{"compound": "Li₂PdH₄", "space_group": "#139", "method": "GGA-PBE", "compression modulus [GPa]": 30}
{"compound": "lithium auride", "space_group": "#166", "method": "GGA-PBE", "enthalpy of formation [eV per atom]": -0.41}
{"compound": "WMo₂", "space_group": "#164", "system": "uniaxial [0001] strain of +3%", "method": "PET-OMat-S (machine-learned potential)", "mean atomic volume [Å³ per atom]": 16.1}
{"compound": "indium(I) bromide", "system": "isolated sheet", "method": "DFT-LDA", "average in-plane Young's modulus of the sheet [N/m]": 11.82}